{"compound": "cubic ThB12", "space_group": "Fm-3m", "system": "(001) surface, film 11.3 angstroms in thickness", "method": "r²SCAN+SOC", "E_vac − E_F [eV]": 5.0}
{"compound": "orthorhombic ordered TaAs0.5P0.5", "space_group": "Imm2", "system": "(100) surface, film 10.1 angstroms in thickness", "method": "r²SCAN", "E_vac − E_F [eV]": 4.8}
{"compound": "tetragonal CuSnS2", "space_group": "P4mm", "system": "nanosheet, 5 layers thick", "method": "LDA", "remark": "doubtful", "E_vac − E_F [eV]": 5.8}
{"compound": "S-phase MgCuAl2", "system": "(001) surface, film 14.1 angstroms in thickness", "method": "GGA-PBE", "E_vac − E_F [eV]": 4.3}
{"compound": "tetragonal Co2HfSi2", "space_group": "I4/mmm", "system": "(100) surface, film 5.6 angstroms in thickness", "method": "WC", "E_vac − E_F [eV]": 4.4}
{"compound": "orthorhombic WPtPd", "space_group": "Imm2", "system": "(100) surface, film 5.5 angstroms in thickness", "method": "GGA-PBEsol", "E_vac − E_F [eV]": 5.0}
{"compound": "Co2CSe", "space_group": "Pmn21", "system": "(100) surface, 5.6 Å film", "method": "PW91", "E_vac − E_F [eV]": 5.1}
{"compound": "orthorhombic NbW", "space_group": "Cmmm", "system": "(010) surface, film 9.0 angstroms in thickness", "method": "r²SCAN+SOC", "E_vac − E_F [eV]": 4.7}
{"compound": "cubic CuAl3", "space_group": "Pm-3m", "system": "(111) surface, film 6.7 angstroms in thickness", "method": "GGA-PBE", "E_vac − E_F [eV]": 4.1}
{"compound": "cubic Zr3Al", "space_group": "Pm-3m", "system": "(111) surface, film 5.1 angstroms in thickness", "method": "GGA-PBE", "E_vac − E_F [eV]": 4.0}
{"compound": "monoclinic MnFe6", "space_group": "C2/m", "system": "(001) surface, film 21.6 angstroms in thickness", "method": "GGA-PBEsol", "remark": "doubtful", "E_vac − E_F [eV]": 4.6}
{"compound": "CsCl-type LiHg", "system": "(110) surface, film 9.2 angstroms in thickness", "method": "r²SCAN", "E_vac − E_F [eV]": 3.5}
{"compound": "Ta2Ga3", "space_group": "P4/m", "system": "(100) surface, 22.1 Å film", "method": "GGA-PBEsol", "E_vac − E_F [eV]": 4.0}
{"compound": "CuSn3O4", "system": "nanosheet", "method": "PBE+D3", "remark": "doubtful", "E_vac − E_F [eV]": 4.5}
{"compound": "Y2BNBr2", "space_group": "Cm", "system": "sheet, 1 layer", "method": "LDA", "remark": "doubtful", "E_vac − E_F [eV]": 5.0}
{"compound": "trigonal W2Mo", "space_group": "P-3m1", "system": "(10-10) surface, film 15.4 angstroms in thickness", "method": "r²SCAN", "E_vac − E_F [eV]": 4.3}
{"compound": "cubic ZnPb", "space_group": "Pm-3m", "system": "(110) surface, film 12.9 angstroms in thickness", "method": "GGA-PBE", "E_vac − E_F [eV]": 3.8}
{"compound": "Mo", "system": "(110) film, about 9 Å thick, with W for the outermost Mo", "method": "WC", "E_vac − E_F [eV]": 4.9}
{"compound": "orthorhombic Mn2Fe3", "space_group": "Fmmm", "system": "(010) surface, film 3.9 angstroms in thickness", "method": "GGA-PBEsol", "remark": "doubtful", "E_vac − E_F [eV]": 5.0}
{"compound": "MnP-type NiSi", "space_group": "Pnma", "system": "(001) surface, 8.3 Å film", "method": "GGA-PBE", "E_vac − E_F [eV]": 4.2, "measured": "NiSi (Pnma): work function 4.82 eV"}
{"compound": "fluorite-type CoSi2", "system": "(111) surface, film 12.4 angstroms in thickness", "method": "optB86b-vdW", "E_vac − E_F [eV]": 5.2, "measured": "CoSi2 (Fm-3m): work function 4.62 eV (polycrystal)"}
{"compound": "delta-TiH2", "space_group": "Fm-3m", "system": "(111) surface, film 10.2 angstroms in thickness", "method": "LDA", "E_vac − E_F [eV]": 4.6}
{"compound": "monoclinic W3Ge2Si4", "space_group": "C2/m", "system": "(100) surface, film 17.9 angstroms in thickness", "method": "RPBE", "E_vac − E_F [eV]": 4.4}
{"compound": "TaNb3V2C6", "space_group": "C2/m", "system": "(100) surface, 13.8 Å film", "method": "GGA-PBEsol", "E_vac − E_F [eV]": 4.2}
{"compound": "WC-type NbN", "space_group": "P-6m2", "system": "(11-20) surface, 7.4 Å film", "method": "GGA-PBEsol", "E_vac − E_F [eV]": 4.1, "measured": "NbN (phase not stated): work function 3.92 eV"}
{"compound": "MnO", "system": "(001)-oriented film, slab thickness of about 11 Å", "method": "GGA-PBEsol", "remark": "not the ground state", "E_vac − E_F [eV]": 3.0}
{"compound": "cubic SrBi3", "space_group": "Pm-3m", "system": "(111) surface, film 5.8 angstroms in thickness", "method": "GGA-PBEsol", "E_vac − E_F [eV]": 3.6}
{"compound": "ordered HfSnSe1.5S0.5Te2", "system": "nanosheet", "method": "GGA-PBE", "E_vac − E_F [eV]": 5.5}
{"compound": "CdO", "space_group": "Fm-3m", "system": "(110) surface, 6.7 Å film", "method": "GGA-PBEsol", "E_vac − E_F [eV]": 5.0}
{"compound": "trigonal Te", "system": "(10-11) surface, film 17.9 angstroms in thickness", "method": "revPBE+D3(BJ)", "E_vac − E_F [eV]": 5.1, "measured": "Te (P3121): work function 5 eV (photoelectric)"}
{"compound": "hexagonal Ta5NbN6", "space_group": "P-62m", "system": "(10-10) surface, film 9.0 angstroms in thickness", "method": "r²SCAN", "E_vac − E_F [eV]": 4.7}
{"compound": "SrAlGe", "system": "(11-20) film, about 11 Å thick (on the ordered crystal's own axes), with Ga for the outermost Al", "method": "r²SCAN", "E_vac − E_F [eV]": 3.8}